First-principles data

amorphous Si3N4 surface with 4.3 NH2 nm⁻² and 4.3 NH nm⁻², reaction N-H* + CoCp2 → N-Co(C5H5)* + CpH (CoCp2 = bis(cyclopentadienyl)cobalt), slab cell with a surface area of 1.16 nm²; HSE06-D3(BJ)//r2SCAN+rVV10 (remark: r2SCAN+rVV10 missed its lab check on barriers; a lower path may exist; a spin crossing wasn't calculated; its edge-sharing tetrahedra may be unusually reactive; its electronic state is in doubt; one patch of a glass that a learned potential made; the slab has a lower form); activation barrier relative to the adsorbed state 1.48 eV; transition-state energy relative to the separated reactants 0.69 eV
gas-phase reaction [AlMe2(OMe)]2 → 2 AlMe2(OMe); a collision-limit estimate on ωB97M-V//PBE0-D3(BJ) (remark: not checked against measurements); log10 of an upper bound on the high-pressure rate constant in s⁻¹ at 200 °C -6.5; log10 of an upper bound on the high-pressure rate constant in s⁻¹ at 300 °C -1.9; log10 of an upper bound on the high-pressure rate constant in s⁻¹ at 400 °C 1.3
HfZrO4 [Pc], Y on Zr's site next to interstitial H, polar orthorhombic phase, Hf and Zr in alternate (001) planes, charge 0, C1 symmetry; HSE06 at r2SCAN's lattice; hydrogen–oxygen bond distance in the defect center 0.969 Å; d(H···O) from the defect H to the closest acceptor it faces 2.07 Å
baddeleyite-type hafnium(IV) oxide, hydrogen–fluorine defect pair (H_i–F_O), O site with Hf coordination number 3 and average bond distance 2.08 Å, supercell moment 0 μB for charge 0, 1 μB for charge -1; DD-r2SCAN (remark: one charge is never the lowest (negative U); from an extrapolated curve; such barriers missed their lab check, and real ones can be far lower); classical electron trapping barrier from configuration-coordinate potential energy curves, defect charge 0 before capture 0.07 eV; Marcus barrier for electron capture in charge state 0 0.09 eV
amorphous indium gallium zinc oxide with an atomic ratio of In:Ga:Zn = 1:3:6, In atom (bonded to 6 O; to 5 O without the defect; 3.82 Å from the defect) at an O vacancy (charge 0; the missing O was bonded to 1 Ga and 3 Zn; nearest metals Zn at 1.4 Å, Zn at 1.6 Å, Zn at 2.0 Å, Ga at 2.5 Å and Zn at 2.9 Å); HSE06 on r2SCAN geometries (remark: such values missed their lab check, which had only other elements; a learned potential made the glass); indium-115 quadrupolar coupling C_Q 220 MHz
amorphous indium-gallium oxide (2:1 In:Ga), H atom (neighbours In at 1.87 Å (which has 5 O), In at 1.99 Å (5 O), In at 2.43 Å (5 O); nearest O at 2.40 and 2.42 Å) at interstitial H (charge -1; as H on metal; nearest metals In at 1.9 Å, In at 2.0 Å, In at 2.4 Å, Ga at 2.7 Å and Ga at 3.2 Å); LAK on r2SCAN geometries (remark: such values missed their lab check, which had only other elements; a learned potential made the glass; usually not the lowest form at this charge); electric quadrupole coupling constant C_Q of the ²H nucleus 0.045 MHz; asymmetry parameter η of the electric field gradient tensor 0.43
gaseous InHCl, name: chlorohydridoindium; ωB97X-D3(BJ); harmonic wave number ν̃ of vibration 1 of 3 in order of increasing energy 352 cm-1; harmonic wave number ν̃ of vibration 2 of 3 in order of increasing energy 434 cm-1; harmonic wave number ν̃ of vibration 3 of 3 in order of increasing energy 1626 cm-1
SiO2(101) (α-cristobalite, 4.9 single silanols/nm²), band of the torsion of OH bonded to Si (mixed with the Si-O stretch of OH bonded to Hf and Si; bend of OH bonded to Hf; one mode per cell) at the reacting site after the step O-HfCl3* + H2O → O-HfCl2(OH)* + HCl (earlier: HfCl4 binds at O-H and loses Cl as HCl), A_cell = 1.6 nm²; r2SCAN+rVV10 (remark: such values missed their lab check in r2SCAN+rVV10; the product may have lower forms); ω_harm 816 cm-1
the reaction CH2C(C)NH2* → CHC(C)NH2* + H* on Co(0001); optB88-vdW//rev-vdW-DF2 (remark: the same calculation in rev-vdW-DF2 missed its lab check); Ea from the adsorbed reactant 0.54 eV
AlH(CH3)(ads) → AlH(ads) + CH3(ads) on mixed-terminated (Al/Ir) IrAl(110); optB88-vdW//rev-vdW-DF2 (remark: the same calculation in rev-vdW-DF2 missed its lab check; a bond is so stretched that an adsorbate may be little more than its pieces; the barrier may be far too high, as the path may not begin at the reactant's lowest pose; an earlier saddle may be higher); Ea from the adsorbed reactant 1.48 eV
pristine rutile TiO2(110), ligand transfer O* + CCl4 → O-CCl3* + Cl*, which hands Cl to a top Ti atom (originally bonded to 5 O), A = 1.15 nm² per surface cell; RPBE//r2SCAN+rVV10 (remark: not checked against measurements; sensitive to the slab's thickness); initial-state adsorption energy E_ads (negative values indicate binding) 0.44 eV
hydroxylated monoclinic ZrO2(-111) with terminal OH, bridging OH and H2O densities of 2.3, 2.3 and 2.3 nm⁻² respectively, band of the torsion of OH2 bonded to Zr (3 modes per cell), A_cell = 1.3 nm²; DFT-PBEsol (remark: such values missed their lab check in r2SCAN+rVV10); mean harmonic wavenumber weighted by IR intensity 526 cm-1
gas-phase reaction RuCp2 + SiF(OSiH3)3 → RuCpF + Si(OSiH3)3(cyclo[CHCHCHCHCH]), second reactant: a molecular model of a fluoride; surface modeled: silica; PW6B95-D3(BJ)//ωB97X-D3(BJ) (remark: not checked against measurements); ΔH_rxn at 298 K 376.6 kJ/mol
reaction Co(CH3CH(CH2)CH3)Cl* → Co(CH3C(CH2)CH3)Cl* + H* on Al/Co-terminated CoAl(110); optB88-vdW//rev-vdW-DF2 (remark: this method puts whole depositions too far uphill; the program warned about an electronic state); reaction energy relative to isolated adsorbed species, without coadsorbate interactions -0.71 eV
SiI2CH3* → SiICH3* + I* on the Si-terminated tetragonal WSi2(112) surface; rev-vdW-DF2 (remark: this method missed its lab check); Ea from the adsorbed reactant 0.36 eV
decomposition step of surface-bound cyclic CH2CH2CH2CH2CH2CH to cyclic CH2CH2CH2CH2CHCH plus adsorbed H on Mo(111); rev-vdW-DF2 (remark: this method missed its lab check); Ea from the adsorbed reactant 0.38 eV